Calculated properties

[MS0] antiperovskite Ba3SnO, Te atom occupying a Sn lattice site, substituted fraction x = 1/7 (remark: doubtful: it includes the strain energy of another functional's geometry): energy of substitution = -1.0 eV